| compound | symmetry | system | theory | remark | mean atomic volume [Å³ per atom] |
|---|---|---|---|---|---|
| TeSe3O8 | Pm | +1% uniaxial strain along [010] | PET-OMAD-S+D3(BJ) (machine-learned potential) | - | 13.8 |
| tetragonal Pb₂LiCuS₂F₂ | #115 | -3.6% biaxial strain in the (001) plane | PBEsol | - | 16.3 |
| rhombohedral CuHfNS | #166 | - | PET-OMat-S (machine-learned potential) | - | 14.1 |
| Rb2CdGeSe4 | I-4 | - | PBEsol+D3 | - | 30.8 |
| tetragonal Ru₂N | #141 | - | MACE-MPA-0 (machine-learned potential) | - | 11.3 |
| trigonal Ni₇Cu₂ | #162 | at 4 GPa | HSE06 | doubtful: the cells may be in different spin or electronic states, so their differences needn't come from the stated change | 11.0 |
| rhombohedral Sc₄Ir₂Tl | #166 | - | PET-OMAD-S (machine-learned potential) | - | 19.6 |
| CaCu4In | F-43m | +2% biaxial strain in the (110) plane | PET-OMat-S (machine-learned potential) | - | 16.3 |
| cubic MoMnFeAl | #216 | - | vdW-DF-C09 | - | 12.3 |
| C2H9N4O4As | Cc | at 1 GPa | r²SCAN+D3(BJ)-ATM | - | 8.7 |
| monoclinic LaAlTiO₅ | #15 | - | PET-MAD-S 1.6 (machine-learned potential) | - | 12.6 |
| ScB3N4 | Amm2 | Imm2 order | HSE06 | - | 8.1 |
| cubic NbMn₂Ga | #225 | spins alternating (111) planes | PBEsol | - | 12.8 |
| CuInSn | I-4m2 | - | PET-OMAD-S (machine-learned potential) | - | 21.0 |
| antifluorite Mg2Ge | Fm-3m | - | PBEsol | - | 21.4 |
| C11b Cr2Al | I4/mmm | - | r²SCAN | - | 12.4 |